Calculated properties

According to SCAN, cubic AgIF6 (Fm-3m, No. 225) has a volume of 21 Å³/atom. According to N12, tetragonal Sr3Sc2O5Se (P4/mmm, No. 123) has a formation energy of -2.9 eV/atom. According to PET-MAD-S 1.6 (machine-learned potential), GaAlB2N4 (Cm) has a volume of 8 Å³/atom. According to hybrid DFT (HSE06), monoclinic CaN6 (P21/m, No. 11) has a calculated band gap of 4.7 eV. At the DFT (LDA) level, D022 VPd3 (I4/mmm, No. 139) (applied [100]–[001] shear of +4.5%) shows a magnetic moment of 0.0 μB/atom. At the r2SCAN+D3(BJ) level, trigonal ZnCd3At8 (P-3m1, No. 164) shows a formation energy of -0.7 eV/atom. At the DFT-PBEsol level, monoclinic Pt2Cu (C2/c, No. 15) (with the lattice vectors of Al2Cu) shows a resistivity at 300 K of 25 μΩ cm. At the MACE-MPA-0 (machine-learned potential) level, rhombohedral Zn2Ga2O5 (R3m, No. 160) (under biaxial strain of +3% in the (10-10) plane) shows a lowest optical phonon at the zone centre (negative if imaginary) of 48.93 cm⁻¹. According to DFT (LDA), hexagonal Ti4AuAsO2 (P-6m2, No. 187) has a formation energy of -1.8 eV/atom. According to hybrid DFT (HSE06), Zr3Mg (Pmmm) (on the lattice of Zr3Zn) has a calculated band gap of 0.0 eV. At the PET-OMat-S (machine-learned potential) level, tetragonal Li2Na2SeTe (P4mm, No. 99) shows a formation energy of -0.9 eV/atom. At the r2SCANh level, trigonal KIrTe2 (P-3m1, No. 164) shows a calculated smallest direct gap of 1.904 eV. According to DFT-PBEsol, orthorhombic Ru4Al3Sn (Pmmm, No. 47) (with the lattice vectors of Ru4Al3Ge) has a resistivity at 300 K of 9 μΩ cm. At the SevenNet-0 (machine-learned potential) level, orthorhombic CrAl2Ga2 (Fmmm, No. 69) shows an elastic Debye temperature of 397.4 K. At the AM05 level, orthorhombic Ca2RhAgGa (Imm2, No. 44) (with the lattice vectors of Ca2RhCuGa) shows a density of states within about 0.2 eV of the Fermi level of 0.473 states/eV per atom. According to r2SCAN+rVV10, tetragonal Nb2Te (P4/nmm, No. 129) (remark: doubtful: it includes the strain energy of another functional's geometry) has a formation energy of -0.3 eV/atom. At the DFT-PBEsol level, monoclinic Cd6Se3STe2 (C2, No. 5) shows a longitudinal speed of sound in a polycrystal of 3.504 km/s, a transverse speed of sound in a polycrystal of 1.631 km/s and an elastic Debye temperature of 177.2 K. According to DFT (r2SCAN), WGe2 (I4/mmm) has a density of states within about 0.2 eV of the Fermi level of 0.209 states/eV per atom and a mean Fermi velocity of 4.682 10⁵ m/s. At the r2SCAN+D3(BJ) level, monoclinic Rb2WO2F4 (C2/m, No. 12) (remark: without LO-TO splitting) shows a highest zone-center phonon of 876 cm-1. At the DFT (r2SCAN) level, ZnAl2O4 spinel (Fd-3m, No. 227) ((001)-plane biaxial strain: -1.5%, cell clamped out of plane) shows an energy relative to the unstrained cell of 6.862 meV/atom and a mean in-plane stress, positive in tension of -7.660 GPa. According to DFT (r2SCAN), tetragonal Mg6HgO7 (I4/mmm, No. 139) has a formation energy of -2.5 eV/atom. At the HSE03+SOC level, tetragonal VCuAl (I4mm, No. 107) shows a calculated band gap of 0.0 eV. According to DFT (r2SCAN), triclinic Sr4HfGe3O12 (P-1, No. 2) (with the lattice vectors of Ca4HfGe3O12) has a calculated band gap of 3.7 eV. According to SCAN+rVV10, NbPtS3Se (P3m1) has a volume of 20 Å³/atom. According to DFT-PBEsol, rhombohedral Nb2AgC (R-3m, No. 166) has an elastic constant C13 of 114.1 GPa, an elastic constant C33 of 268.6 GPa, an elastic constant C44 of 76.98 GPa, a Poisson's ratio (Hill average) of 0.283, a longitudinal speed of sound in a polycrystal of 5.859 km/s and a transverse speed of sound in a polycrystal of 3.222 km/s. According to DFT (r2SCAN), CsRbLi2Zn2S4 (C2) has an electron effective mass of 0.31 m_e. According to TPSSh, AuAlS2 (I-42d) has a calculated smallest direct gap of 1.638 eV. At the PET-MAD-S 1.6 (machine-learned potential) level, rhombohedral AlB4N5 (R3m, No. 160) shows an elastic constant C44 of 183.0 GPa, a Poisson's ratio (Hill average) of 0.190, a Vickers hardness (empirical estimate) of 36.74 GPa, a longitudinal speed of sound in a polycrystal of 13.58 km/s, a transverse speed of sound in a polycrystal of 8.403 km/s and an elastic Debye temperature of 1459 K. According to WC, Ta2WMo (P4mm) has a calculated band gap of 0.0 eV. At the hybrid DFT (HSE06) level, tetragonal Mg5S4Te (I-4m2, No. 119) shows a calculated band gap of 2.5 eV. According to SevenNet-l3i5 (machine-learned potential), monoclinic MgCu2GeSe3Te (Cm, No. 8) (with the lattice vectors of MgCu2SiSe3Te) has a lowest optical phonon at the zone centre (negative if imaginary) of 44.29 cm⁻¹. According to DFT (r2SCAN), monoclinic Mg4HgO5 (C2/m, No. 12) has a hole mass (harmonic mean over directions) of 2.329 m_e.